Calculated properties

GGA-PBEsol run on hexagonal La2YScO6 (P-6m2) finished: softest optical mode frequency at q = 0 (negative if unstable) = 88.37 1/cm, mean electronic dielectric constant ε∞ = 3.846, long-wavelength index of refraction (isotropic average) = 1.961, birefringence (ne − no) = 0.269
r²SCAN run on rhombohedral Co3NiGeSi3 (R3) finished: softest optical mode frequency at q = 0 (negative if unstable) = 172.8 1/cm
HSE run on rhombohedral RbLuIn2I6 (R3) finished: softest optical mode frequency at q = 0 (negative if unstable) = 24.90 1/cm
GGA-PBEsol run on tetragonal MgRhCu2 (I-4m2) finished: softest optical mode frequency at q = 0 (negative if unstable) = 153.7 1/cm, ρab (phonon-limited, 300 K) = 8.561 μΩ cm, c-axis resistivity due to electron-phonon scattering at 300 K = 7.043 μΩ cm, electron-phonon mass enhancement parameter λ = 0.179, mean free path le of conduction electrons at 300 K = 13.84 nm
r²SCAN run on tetragonal VCrNi8 (P4/m) finished: softest optical mode frequency at q = 0 (negative if unstable) = 162.4 1/cm
HSE run on orthorhombic Ti3GaC (Cmcm) finished: softest optical mode frequency at q = 0 (negative if unstable) = 140.8 1/cm
r²SCAN run on trigonal Ga2Al2N3Sb (P3m1), at 5 GPa finished: softest optical mode frequency at q = 0 (negative if unstable) = 31.64 1/cm
r2SCAN+D3(BJ) run on monoclinic ZrSn3Se8 (P2/m) finished: softest optical mode frequency at q = 0 (negative if unstable) = 21.30 1/cm
SevenNet-l3i5 (machine-learned potential) run on tetragonal La3LuAg4O4 (I4mm) finished: softest optical mode frequency at q = 0 (negative if unstable) = -33.43 1/cm
r²SCAN run on trigonal Co2AgAl (P3m1), +2% [1-100] uniaxial strain, lateral dimensions fixed finished: softest optical mode frequency at q = 0 (negative if unstable) = 65.58 1/cm
r²SCAN run on monoclinic Si3C (C2/m), ε_biax = -1.5% in the (001) plane finished: softest optical mode frequency at q = 0 (negative if unstable) = 48.78 1/cm
r²SCAN run on hexagonal MgCdZnS3 (P6_3mc) finished: softest optical mode frequency at q = 0 (negative if unstable) = 28.58 1/cm, mean κ_lat (T = 300 K) = 8.958 W/m·K, lattice contribution to the thermal conductivity normal to the c axis at 300 K = 10.29 W/m·K, lattice thermal conductivity κL along c at 300 K = 6.291 W/m·K, κl,avg (300 K, no isotope scattering) = 9.279 W/m·K